Formula	Symmetry	Case	Functional	Remark	Vacuum work function [eV]
orthorhombic BiNb5	Cmmm	(100) face, 6.9 Å film	AM05	-	4.0
Ta5Mo4Co	P4/mmm	(110) surface, 9.0 Å film	vdW-DF3-opt1	-	4.8
tetragonal Co5Si	P4/mmm	(110) face, 3.6 Å film	HSE06	doubtful: the cells may be in different spin or electronic states, so their differences needn't come from the stated change	4.3
tetragonal Pd2Mg4Ca	P4_2/mnm	(001) face, 6.6 Å film	r2SCAN+rVV10	-	3.7
rhombohedral ordered SrMg0.5Zn0.5	R3m	(11-20) face, 4.7 Å film	HSE06	-	2.7
Zr2Ta3Ge4	P21/c	(010) surface, 6.9 Å film	HSE06	-	3.7
orthorhombic Ni3AsS	Pmc2_1	(010) face, 12.9 Å film	PBEsol	-	4.8
monoclinic TaTe2Br2	C2/m	(010) face, 12.5 Å film	PBEsol	-	5.5
rhombohedral CoRh4	R-3m	(11-20) face, 5.3 Å film	PBEsol	-	4.8
hexagonal Ag3Pd	P6_3/mmc	(10-11) face, 10.1 Å film	r2SCAN+D3(BJ)	-	4.4
rhombohedral InRh2Ba	R-3m	(10-10) face, 5.3 Å film	r2SCAN	-	2.6
tetragonal NiRh4Ir4	I4/mmm	(100) face, 8.0 Å film	r2SCAN	-	4.6